Computed values

formula & symmetry & system & method & magnetic moment [μB per atom] \\
\hline
CeRu2Si2 & I4/mmm & - & PBEsol & 0.05 \\
Co$_{3}$GeSi & Cmcm, No. 63 & biaxial ε$_{∥}$ = -1.6%, (001) plane & WC & 0.23 \\